1. CH2CHCHCH2 adsorbed on Rh(211) precovered with 5.6 O per nm², 1.07 nm² cell: rev-vdW-DF2 (remark: the layer rearranges into a higher form than its reference, and a lower one may exist; the search may have missed a lower arrangement of the layer) nearest surface Rh distance from adsorbate C 2.14 angstrom, longest C–C bond in the adsorbed species 1.46 angstrom
2. o-HfO2 (space group Pca21), S–vacancy pair moving on the O sublattice, path: the lowest for long-range travel along one line, charge 0: DFT-r2SCAN (remark: a rival form or path lies close; not checked against measurements) E_m(ΔV/V_0 = +1.5%, hydrostatic strain) 2.587 eV, activation energy for migration under -2% biaxial strain in the (001) plane 3.016 eV, activation energy for migration under +2% biaxial strain in the (001) plane 2.593 eV, migration energy at -1% strain under uniaxial stress along [100] 2.836 eV, migration energy at +1% strain under uniaxial stress along [100] 2.817 eV
3. fluorinated alpha-Al2O3(0001), 15.3 F/nm², ligand transfer F* + Si(CH3)3(OCH3) → OCH3* + SiF(CH3)3, which hands OCH3 to a top Al atom (originally bonded to 3 O and 3 F), cell area 1.37 nm²: r2SCAN+rVV10 (remark: this method missed its lab check on barriers; a surface atom is also pulled from its site; the product has a lower form) overall activation barrier including product desorption (maximum energy increase from any state to a subsequent one) 2.97 eV
4. ZrHfO4 (space group Pc), H–W complex (H_i–W_Hf), orthorhombic (polar), alternately stacked (001) planes of Hf and Zr, defect charge -1, C1 point symmetry: PBEsol at r2SCAN's lattice H–W bond length at the defect 1.721 angstrom
5. Si2CN4 (space group Aea2), substitutional Er on the Si site (Er_Si): DD-RSH-CAM (remark: the carriers may be the host's own; a charge may not be stable; this method missed its lab check; 4f levels left out) ε(+3/+2) − E_v 1.47 eV, E_c − ε(+3/+2) 5.98 eV, ε(+2/0) − E_v 1.56 eV, E_c − ε(+2/0) 5.90 eV
6. 4H-SiC (space group P63mc), S–B complex (S_C–B_C), 4H polytype, charge -1, on the C site with 4 Si at 1.88 to 1.90 Å and the C site with 4 Si at 1.89 Å, atom: S with 4 Si at 2.14 to 2.46 Å, part of the defect: r2SCAN ΔSCF (remark: such values missed their lab check, which had only other elements) S 2p core-level shift with respect to S_C in the +2 charge state -1.91 eV, initial-state S 2p binding-energy shift with respect to the S_C defect with charge +2 -1.87 eV, final-state screening term in ΔE_B(S 2p) relative to S_C(q = +2) -0.04 eV
7. amorphous indium gallium zinc oxide with an atomic ratio of In:Ga:Zn = 1:4:1, 12 Zn atoms, defect-free, melt-quenched sample 4: DFT-r2SCAN (remark: not checked against measurements; a learned potential made the glass) initial-state ΔBE(Zn 1s), avg. of the 8 atoms bonded to 4 O vs. avg. of all Zn 0.06 eV, initial-state ΔBE(Zn 1s), avg. of the 3 atoms bonded to 5 O vs. avg. of all Zn -0.25 eV
8. polar orthorhombic (Pca21) Hf0.5Zr0.5O2 with La on 3.12% of the cation sites and F on 1.56% of the anion sites, stress-free, one quasi-random Zr16Hf15LaO63F cell, uniform polarization reversal through the tetragonal structure: r2SCAN+rVV10 mean anion–cation relative displacement 0.566 angstrom, effective charge of an anion over its travel -1.92 e